Calculated properties

Task: estimate the SevenNet-0 (machine-learned potential) result for MgLu₂GeO₆ in R3, No. 146 (-1.2% isotropic strain within the (0001) plane).
Answer: mean atomic volume 11.4 Å3/atom

Q: What does DD-RSH-CAM give for Y₂Ge₂O₇ in C2/m, No. 12?
A: The calculated energy band gap is 7.94 eV.